Computed values

## UCr2O6 (No. 162)
r²SCAN+rVV10 results
bulk modulus K: 225 GPa

## Bi8In4Nb3ReO28 (P1)
r2SCAN meta-GGA results
bulk modulus K: 91 GPa